{"formula": "gaseous Sc(iPr)Cl2⁻", "case": "doublet, rearranged, anion of: dichloro(isopropyl)scandium", "xc": "ωB97X-D3(BJ)", "energy of zero-point vibrations [eV]": 2.523}
{"formula": "gaseous Pd(OH)(hfac)", "case": "name: (hexafluoroacetylacetonato)(hydroxo)palladium", "xc": "ωB97X-D3(BJ)", "energy of zero-point vibrations [eV]": 2.228}
{"formula": "gaseous ZrF4(NCMe)⁻", "case": "doublet, rearranged, anion of: (acetonitrile)tetrafluorozirconium", "xc": "ωB97X-D3(BJ)", "energy of zero-point vibrations [eV]": 1.457}
{"formula": "gaseous BMe2(hfac)", "case": "name: (hexafluoroacetylacetonato)dimethylborane", "xc": "ωB97X-D3(BJ)", "energy of zero-point vibrations [eV]": 4.025}
{"formula": "gaseous Ga(NH2)(NHtBu)2", "case": "name: amidobis(tert-butylamido)gallium", "xc": "ωB97X-D3(BJ)", "energy of zero-point vibrations [eV]": 8.250}
{"formula": "gaseous Mg(NH2)(NHtBu)⁻", "case": "doublet, anion of: amido(tert-butylamido)magnesium", "xc": "ωB97X-D3(BJ)", "energy of zero-point vibrations [eV]": 4.372}
{"formula": "gaseous Ti(NMe2)3(O2CH)⁻", "case": "doublet, anion of: tris(dimethylamido)(formato)titanium", "xc": "ωB97X-D3(BJ)", "energy of zero-point vibrations [eV]": 7.251}
{"formula": "gaseous MoO2H(iPr-amd)⁺", "case": "doublet, rearranged, cation of: (N,N'-diisopropylacetamidinato)hydridodioxomolybdenum", "xc": "ωB97X-D3(BJ)", "energy of zero-point vibrations [eV]": 7.169}
{"formula": "gaseous NbF4(NEtMe)⁻", "case": "doublet, anion of: (ethylmethylamido)tetrafluoroniobium", "xc": "ωB97X-D3(BJ)", "energy of zero-point vibrations [eV]": 3.221}
{"formula": "gaseous SbCl2(OtBu)⁺", "case": "doublet, cation of: (tert-butoxo)dichloroantimony", "xc": "ωB97X-D3(BJ)", "remark": "the ion is at best metastable", "energy of zero-point vibrations [eV]": 3.444}
{"formula": "gaseous Mo(CO)5(NMe3)⁻", "case": "doublet, in loosely held pieces, anion of: pentacarbonyl(trimethylamine)molybdenum", "xc": "ωB97X-D3(BJ)", "energy of zero-point vibrations [eV]": 4.404}
{"formula": "gaseous Fe(iPr-amd)2⁻", "case": "quartet, anion of: bis(N,N'-diisopropylacetamidinato)iron", "xc": "ωB97X-D3(BJ)", "remark": "more diffuse functions might bind the anion more; the ion is at best metastable", "energy of zero-point vibrations [eV]": 13.228}
{"formula": "gaseous ScCl3(PMe3)", "case": "name: trichloro(trimethylphosphine)scandium", "xc": "ωB97X-D3(BJ)", "energy of zero-point vibrations [eV]": 3.245}
{"formula": "gaseous ScCl2(OtBu)⁻", "case": "doublet, anion of: (tert-butoxo)dichloroscandium", "xc": "ωB97X-D3(BJ)", "energy of zero-point vibrations [eV]": 3.457}
{"formula": "gaseous GaMe2(hmds)⁻", "case": "doublet, anion of: (bis(trimethylsilyl)amido)dimethylgallium", "xc": "ωB97X-D3(BJ)", "energy of zero-point vibrations [eV]": 8.166}
{"formula": "gaseous Zr(NMe2)3(OSiH3)⁻", "case": "doublet, anion of: tris(dimethylamido)(siloxo)zirconium", "xc": "ωB97X-D3(BJ)", "remark": "the ion is at best metastable", "energy of zero-point vibrations [eV]": 7.362}